Computed values

Sn2Be2As3P (C2), (11-1) face by band alignment (HSE06, as a correction to r2SCAN+rVV10) -> minimum band offset relative to silicon (HSE06) -0.19 eV, HSE06 hole injection barrier from silicon at the most stable surface -0.19 eV, CBO vs Si (HSE06, most stable facet) 0.41 eV
Ge3P4 (P-43m), (100) face by band alignment (HSE06, as a correction to r2SCAN+rVV10) -> minimum band offset relative to silicon (HSE06) -0.35 eV, HSE06 hole injection barrier from silicon at the most stable surface -0.07 eV, CBO vs Si (HSE06, most stable facet) -0.35 eV
monoclinic wolframite scandium niobate, (010) face by band alignment (HSE06, as a correction to r2SCAN+rVV10) -> minimum band offset relative to silicon (HSE06) 1.39 eV, HSE06 hole injection barrier from silicon at the most stable surface 2.61 eV, CBO vs Si (HSE06, most stable facet) 1.39 eV
SmNbO4 (C2/c), (010) surface by band alignment (HSE06, as a correction to r2SCAN+rVV10) (remark: 4f levels left out) -> minimum band offset relative to silicon (HSE06) 1.34 eV, HSE06 hole injection barrier from silicon at the most stable surface 2.73 eV, CBO vs Si (HSE06, most stable facet) 1.34 eV